HSE06, on the structure from r2SCAN+rVV10, of the electrons alone, at long wavelengths run on SbS2 (space group C2/m, #12) finished: Δn (HSE06) = 0.904, HSE06 refractive index = 3.160